DFT results

4H-SiC [No. 186], Ir_Si, 4H polytype, charge 0, spin 1/2, on the hexagonal site of Si, about Cs symmetry, nucleus: Si with 4 C at 1.86 to 1.88 Å, 3.11 Å from the atom with the most spin, mean of 2 alike by DD-PBE0 on HSE06 geometries -> net unpaired spin inside the atomic Voronoi polyhedron 0.032 electrons
monoclinic HfO2 [P21/c], Sc on Hf's site next to a vacancy of O, charge +2, spin 1/2, on the O site with 3 Hf at a mean 2.08 Å, about C1 symmetry, nucleus: Hf with 7 O at 2.04 to 2.31 Å, 2.31 Å from the atom with the most spin by DD-PBE0 on HSE06 geometries -> net unpaired spin inside the atomic Voronoi polyhedron -0.009 electrons